| Compound | Case | Theory | Remark | Arrhenius activation energy of the reaction from the adsorbed state at 250 °C [eV] | log10 of the frequency factor for reaction of the adsorbed molecule in s⁻¹ at 250 °C | log k (base 10, k in s⁻¹) for the surface reaction from the adsorbed state at 250 °C | log10 kr (reverse reaction, kr in s⁻¹) at 250 °C | log10 of the reactive uptake coefficient at 250 °C |
|---|---|---|---|---|---|---|---|---|
| OH-terminated amorphous SiO2 (4.1 OH nm⁻²) | reaction O-H* + Ta(NMe2)5 → O-Ta(NMe2)4* + HNMe2 (Ta(NMe2)5 = pentakis(dimethylamido)tantalum) at a full inhibitor layer of bis(dimethylamino)dimethylsilane (bound by SiMe2(NMe2)2 + H* → SiC4H12N* + C2H7N; 2.1 per nm²), at a gas pressure of 10 Pa, in a 1.45 nm² simulation cell | transition-state theory on r2SCAN+rVV10 | not checked against measurements; an unconfirmed saddle; one patch of a glass that a learned potential made; the slab has a lower form; with estimated vibrations | 1.23 | 9.9 | -2.0 | 9.3 | -14.8 |